Calculated properties

compound & space group & system & functional & vibrational energy ħω of Ar in the fixed host (lowest of three modes) [meV] & vibrational energy ħω of Ar in the fixed host (middle of three modes) [meV] & vibrational energy ħω of Ar in the fixed host (highest of three modes) [meV] \\
\hline
zirconium disilicide & Cmcm & Ar interstitial migration, Ar displacing Si from its lattice site at rest, top saddle point for migration within (010), 2 Zr + 6 Si neighbours, Si host atoms off their ideal sites & DFT-r2SCAN & 19 & 22 & 35 \\
tungsten carbide & P-6m2 & Ar_i defect, most stable configuration, Ar on the site of a displaced C atom, 6 W and 9 C neighboring Ar, host C left off lattice positions & DFT-r2SCAN & 41 & 43 & 45 \\